Ag2CuZr in I-4m2, tetragonal by optB88-vdW => DOS near EF (about ±0.2 eV) 0.816 states/eV per atom, average Fermi velocity 3.939 10⁵ m/s
Ni5Ta in P-62m, hexagonal by r2SCAN => DOS near EF (about ±0.2 eV) 0.762 states/eV per atom